DFT results

r2SCAN+rVV10 run on SnS-type GeSe monolayer, under +4% biaxial strain, relaxed from a polar initial structure (remark: not checked against measurements) finished: shortest Ge-Se bond distance (Ge coordination number 5) = 2.52 Å, longest Ge–Se bond length (5-fold coordinated Ge) = 3.67 Å